First-principles data

CsTh2N3(0001) slab [#164]
functional: r2SCAN+rVV10
E_surf: 0.52 J/m²